Computed values

VK$_2$Br$_3$F [#71], lattice parameters set to K$_2$VCl$_3$F values / DFT-r2SCAN / largest local magnetic moment (spin contribution): 2.349 μB
InAgSb [#129] / AM05 / DOS within ~0.2 eV of E$_F$: 0.423 states/eV per atom